{"compound": "wurtzite GaN", "space_group": "P63mc", "system": "Al on Ga's site next to F on N's site, charge +1, spin 1/2, about Cs symmetry, nucleus: N with 4 Ga at 1.91 to 1.97 Å, 3.75 Å from the atom with the most spin, mean of 2 alike", "method": "DFT-HSE06", "remark": "this charge is never the stable one", "isotropic ¹⁴N hyperfine coupling a [MHz]": 10.8, "axial ¹⁴N hyperfine coupling b (A∥ = a + 2b) [MHz]": 1.15, "quadrupole coupling eQVzz/h of ¹⁴N [MHz]": 0.51, "field-gradient asymmetry η": 0.50, "net spin on the atom (in its Voronoi cell) [electrons]": 0.026, "net s spin on the atom (in its PAW sphere) [electrons]": 0.004}
{"compound": "2H-AlN", "system": "lithium–vacancy defect pair (Li_Al–V_N), charge -2, spin 1/2, about Cs symmetry, nucleus: N with 4 Al at 1.88 to 1.90 Å, 1.9 Å from the atom with the most spin", "method": "r2SCAN on HSE06 geometries", "remark": "in a test radical the isotropic part was over 25% off the all-electron value", "isotropic ¹⁴N hyperfine coupling a [MHz]": 18.8, "axial ¹⁴N hyperfine coupling b (A∥ = a + 2b) [MHz]": 1.57}